When one Cl2 molecule in amorphous SiO2 containing one OH for every six silicon atoms (simulated as Si36O75H6) is calculated with transition-state theory on PBE0-D3(BJ) on r2SCAN+rVV10 geometries (remark: not checked against measurements; the glass is a bond-switching model; may hold only below about 10^3 Pa; uncertain by an order of magnitude or more; a real film may be far more permeable; in some cells a lower path may be missing, or counted from a lower form of the glass), the lg P at 25 °C (permeability P in mol/(m·s·Pa), dilute permeant, median over 5 cells) is -39.4.
We ran DD-PBE0 on HSE06 geometries on the point defect Ni_Ge in argutite (germanium dioxide) (charge -1, spin 1/2, about D2h symmetry, nucleus: Ni with 6 O at 1.88 to 2.00 Å, part of the defect and with the most spin) (remark: transition-metal guests' couplings missed their lab check; the orbital term is left out, and may be large) and found that its axial nickel-61 hyperfine coupling constant b (convention A∥ = a + 2b) is -76.9 MHz.